Calculated properties

As4SO7 [P-1], at 3 GPa / HSE06+D3(BJ) / computed direct gap Eg,dir 3.974 eV